According to rev-vdW-DF2, Mo((CH3)3CN)2(N(CH3)2)2 adsorbed on Mo(110) precovered with 24.0 B per nm² (1.75 nm² cell) (remark: the search may have missed a lower arrangement of the layer) has a minimum adsorbate–surface Mo–B distance of 2.68 angstrom, a minimum adsorbate–surface N–B distance of 1.52 angstrom, a r(C–C) within the adsorbate of 1.54 angstrom, a longest molybdenum-nitrogen bond length in the adsorbate of 2.39 angstrom and a longest carbon-nitrogen bond length in the adsorbate of 1.49 angstrom.